Calculated properties

YBi(BO3)2 in R-3 by r2SCAN shifted to the HSE06 gap + spin-orbit coupling → refractive index at long wavelengths 1.96, electronic permittivity 3.85, refractive index at 589 nm 2.02, birefringence at long wavelengths 0.074, birefringence at 589 nm 0.082, Abbe number 25